At the HISS level, ZnGaAlSO3 [P1, no. 1] shows a calculated band-gap energy of 4.61 eV.
According to HSE12, ordered Rb0.5Na0.5LiSe [P4mm, no. 99] has a calculated band-gap energy of 3.15 eV.
According to N12-SX, Nb2CrRu [Fm-3m, no. 225] has a calculated band-gap energy of 0.00 eV.
At the DFT (LDA) level, MoV [Pm-3m, no. 221] shows an average volume per atom of 13.7 A^3/atom.